Calculated properties

r²SCAN+rVV10 run on bare Cu(100), tricarbonyl(trimethylenemethane)ruthenium adsorbed on a full inhibitor layer of aniline (bound by aniline → C6H6N* + ½ H2; 3.9 per nm²), 1.01 nm² cell finished: smallest separation between an O atom of the molecule and an C atom of an inhibitor = 2.98 Å, height of the precursor Ru atom above the topmost heavy atom of the undisturbed layer = 1.7 Å, net Bader charge of the adsorbed molecule = -0.04 e